Within r²SCAN, tungsten substituting for gallium in a-InGaZnO4 (mean across sites) (remark: the same calculation in HSE06 failed its lab check; a learned potential made the glass; only 3 of 6 sites gave a value) is found to have a transition level ε(2+/+) measured from the VBM of 1.65 eV.
Within HSE06, the point defect Ti_i in melt-quenched amorphous La20Al20O60 (mean over sites) (remark: this method failed its lab check; a learned potential made the glass) is found to have a transition level ε(3+/0) measured from the VBM of 4.17 eV and a transition level ε(3+/0) measured down from the CBM of 1.09 eV.